{"formula": "freestanding (0001)-oriented film of wurtzite GaN (P63mc, 3 cation layers thick)", "case": "2×2 cell, adsorbates: OH⁻ (positive face) and H⁺ (negative face), coverage 3 per 35 Å² on each face", "xc": "r2SCAN+rVV10", "remark": "not checked against measurements; sensitive to the arrangement of H", "vacuum level at the polarization's positive face minus that at its negative face [eV]": 0.63}
{"formula": "adsorbate-free NiAl(110)", "case": "ordered monolayer of the thiol C11H24OS (R-SH → RS* + ½ H2, R = 11-hydroxyundecyl), 4.33 × 10¹⁴ molecules/cm², 1 per cell", "xc": "BEEF-vdW on rev-vdW-DF2 geometries", "remark": "not checked against measurements", "reaction energy per molecule (from the uncoated surface and the gas, negative if favourable) [eV]": -1.48, "work function of the uncoated surface [eV]": 4.93}
{"formula": "4H-SiC(0001) with one F on each top Si atom", "case": "etch step (*C)3SiF + F(g) → (*C)2SiF2 + *C• (F• breaking the Si-C back bond, from the Si side), cell area 0.98 nm²", "xc": "HSE06-D3(BJ)//r2SCAN+rVV10", "remark": "not checked against measurements; on the hexagonally stacked one of this polytype's two terraces", "adsorption energy before reaction (negative if bound) [eV]": -0.04, "reaction energy (from the separated reactants to the product) [eV]": -1.11}
{"formula": "monoclinic HfO2", "case": "Br-for-O substitution, charge +2, spin 1/2, on the O site with 3 Hf at a mean 2.08 Å, about C1 symmetry, nucleus: Hf with 7 O at 2.06 to 2.31 Å and 1 Br at 2.86 Å, 2.17 Å from the atom with the most spin", "xc": "PBEsol on HSE06 geometries", "remark": "this charge is never the stable one; the isotropic part lacks core polarization", "isotropic ¹⁷⁷Hf hyperfine coupling a [MHz]": -8.39, "axial ¹⁷⁷Hf hyperfine coupling b (A∥ = a + 2b) [MHz]": -0.26}